Simulation summary

When PtLa2O4 (I4/mmm) is calculated with PBEsol, the computed band gap Eg is 0.0 eV.
When AlCoNb (P-62m) is calculated with r²SCAN, the electronic density of states near the Fermi level (within about 0.2 eV) is 0.579 states/eV per atom.